- bare (10-10) face of beta-Si3N4, surface N atom (bonded to 2 Si, and to Al of the adsorbate; level with the adsorbate-free surface's top heavy atom; one of 2 alike) beside reacted AlMe2Cl (split into CH3Al (on N), CH3 (on Si) and Cl (on Si)), adsorption density 0.76 nm⁻²: r2SCAN on r2SCAN+rVV10 geometries (remark: other products may be lower) Bader charge on N in the ground state -2.29 e, QTAIM charge of N in the presence of the core hole, including the hole's charge -1.71 e